Calculated properties

We ran WC on CaCd2Ag2 (I4/mmm, #139) (remark: doubtful: it includes the strain energy of another functional's geometry) and found that its formation energy is -0.2 eV/atom. When CaAg3Zn2 (Cmmm, #65) is calculated with GGA-PBEsol, the bulk modulus is 81 GPa. We ran vdW-DF-cx on Sn2TiS5Se (Cm) (remark: doubtful: it includes the strain energy of another functional's geometry) and found that its formation energy is -0.8 eV/atom. We ran GGA-PBEsol on LuTe (P-6m2, #187) (on the lattice of ZrTe) and found that its lowest optical phonon at the zone centre (negative if imaginary) is 168.4 cm⁻¹. When Ti2VWN2 (P4mm) is calculated with GGA-PBEsol, the volume is 12 Å³/atom. When HfNiSi (P4/nmm) is calculated with HISS, the density of states within about 0.2 eV of the Fermi level is 0.304 states/eV per atom, the shear modulus (Hill average) is 100.9 GPa, the Young's modulus (Hill average) is 254.6 GPa, the elastic constant C11 is 280.2 GPa, the elastic constant C12 is 95.55 GPa and the elastic constant C13 is 130.8 GPa. We ran r²SCAN on RbO2Cl (Cmcm) and found that its longest distance from O to its first shell of neighbours is 1.573 Å. We ran PBEsol+DMFT on Y3PtNi2 (P4/mmm) and found that its largest lasting moment of a d shell in the paramagnet is 0.059 μB, its largest instantaneous moment of a d shell is 1.007 μB and its mass enhancement of the quasiparticles is 1.150. When SnSTe (P6_3mc, #186) (-1% uniaxial strain along [1-100]) is calculated with HSE06+D3(BJ), the density of states within about 0.2 eV of the Fermi level is 0.105 states/eV per atom, the energy relative to the unstrained cell is 0.545 meV/atom and the uniaxial stress, positive in tension is -0.681 GPa. We ran PET-OMat-S (machine-learned potential) on YScC (P2/m, #10) (+2.4% uniaxial strain along [010]) (remark: without LO-TO splitting) and found that its highest zone-center phonon is 511 cm-1. When In2GeS (I-42d, #122) is calculated with HSE, the volume is 28 Å³/atom. We ran vdW-DF-cx on CsVS2 (C2/c, #15) (on the lattice of CsVSe2) and found that its density of states within about 0.2 eV of the Fermi level is 0.672 states/eV per atom, its spin polarisation near the Fermi level is -65.96 % and its largest spin moment on one atom is 0.608 μB.